Computed values

Within ωB97X-D3(BJ), the transition state of the gas-phase protolysis WOF4 + (CH3)2NNH2 → WO(CH3N(CH3)NH)F3 + HF (singlet path) is found to have a d(H–F) of the forming bond of 1.12 Å and a Mayer bond order of the forming H-F bond of 0.55.